Calculated properties

Compound & Case & Functional & Remark & Result \\
\hline
unsaturated bond on a Si atom bonded to three other Si atoms, close to the interface of Al$_{2}$O$_{3}$ on Si(001) & 0.9 Å into the Si from interface 1, the upper (001) face of Si against Al2O3, total charge +1, reaction: Si-H + H in a bond of the channel → bare Si + H2 & r²SCAN & one path at one site in one model; an end point may not be fully relaxed; the path dips below its start; the same calculation in HSE06 missed its lab check & energy of the initial state relative to the neutral dangling bond alone, H2 in the gas and a hole at the valence edge of Si 0.24 eV \\
the gas-phase dissociation Hf(MeCp)2(OMe) → Hf(MeCp)(OMe) + MeCp & - & r2SCAN-D4//ωB97X-D3(BJ) & not checked against measurements & bond dissociation energy at 0 K 4.34 eV \\